Cd4MnTeSe4 (space group I-4, #82), (210) surface
functional: r2SCAN+rVV10
depth of the conduction band minimum below the vacuum level in semilocal DFT: 4.67 eV
depth of the valence band maximum below the vacuum level in semilocal DFT: 5.57 eV

Cs3TbF6 (space group Fm-3m, #225), (110) surface
functional: r2SCAN+rVV10
remark: the crystal distorts in a learned potential; 4f levels left out
depth of the conduction band minimum below the vacuum level in semilocal DFT: 0.82 eV
depth of the valence band maximum below the vacuum level in semilocal DFT: 7.29 eV